We ran r2SCAN+D3(BJ)-ATM on a Lu dopant on a Hf site (Lu_Hf) in HfZr2S4Se2 (P3m1) (1 in 4) (remark: doubtful) and found that its substitution energy E_sub is 0.24 eV. We ran MACE-MPA-0 (machine-learned potential) on a neutral Zn-site vacancy (V_Zn) (site 1 of 4) in ordered Cd0.5Zn0.5Se0.875Te0.125 (Pmm2) (32-atom cell, from the pure elements) and found that its energy of formation is 1.91 eV. We ran HSE06 on SnSi3CGe3 (Amm2) and found that its density of states within about 0.2 eV of the Fermi energy is 0.200 states/eV per atom. We ran MACE-MPA-0 (machine-learned potential) on a neutral Hf vacancy in Hf3Zr3TaN8 (R-3m) (30-atom cell, from the pure elements) and found that its energy of formation is 3.53 eV. We ran vdW-DF2 on a slab cut parallel to the (001) plane of TiTaSn (about 7 Å thick, with Pb for the outermost Sn) and found that its work function φ is 4.16 eV. When Co3Cu5 (P2/m) is calculated with HSE06, the net spin moment is 0.74 μB/atom. When a neutral Se vacancy (next to 1 Cd, 1 Hg and 2 Pb) in PbCd2Hg2Se5 (P1) (30-atom cell) is calculated with HSE12s, the calculated largest energy gap near the Fermi level is 0.914 eV and the calculated energy of the lowest unoccupied state relative to the highest occupied state is 0.914 eV. When EuCd2Sb2 (0001) (P-3m1) (22.3 Å film) is calculated with HSE06 (remark: doubtful: it includes the strain energy of another functional's geometry), the surface energy per unit area is 0.36 J/m^2.